Simulation summary

Compound	Symmetry	System	Theory	Result
ScHSe	P-6m2	temperature: 300, grain: 20	HSE	lattice part of the thermal conductivity parallel to c at 300 K (Boltzmann transport theory, HSE06 hybrid DFT) 19.61 W m-1 K-1
SnGe2Si	I-42d	temperature: 300	HSE	lattice part of the thermal conductivity parallel to c at 300 K (Boltzmann transport theory, HSE06 hybrid DFT) 27.11 W m-1 K-1; relative increase in HSE06 κ_ph at T = 300 K with all elements monoisotopic 14.4 %
trigonal SnGa3NaP4	P3m1, trigonal	temperature: 300	HSE	lattice part of the thermal conductivity parallel to c at 300 K (Boltzmann transport theory, HSE06 hybrid DFT) 1.36 W m-1 K-1
monoclinic SnPd3O8	P2/m, monoclinic	temperature: 300	HSE	lattice part of the thermal conductivity parallel to c at 300 K (Boltzmann transport theory, HSE06 hybrid DFT) 32.33 W m-1 K-1
monoclinic CoNiAgO4	P2/m, monoclinic	temperature: 300	HSE	lattice part of the thermal conductivity parallel to c at 300 K (Boltzmann transport theory, HSE06 hybrid DFT) 26.98 W m-1 K-1
cubic Rb2Si2O5	P-43m, cubic	temperature: 300	HSE	lattice part of the thermal conductivity parallel to c at 300 K (Boltzmann transport theory, HSE06 hybrid DFT) 1.12 W m-1 K-1
tetragonal IrGaTeO6	P4_2nm, tetragonal	temperature: 300	HSE	lattice part of the thermal conductivity parallel to c at 300 K (Boltzmann transport theory, HSE06 hybrid DFT) 34.89 W m-1 K-1
monoclinic Re2CrMgLi2B6P12	Cm, monoclinic	temperature: 300	HSE	lattice part of the thermal conductivity parallel to c at 300 K (Boltzmann transport theory, HSE06 hybrid DFT) 2.85 W m-1 K-1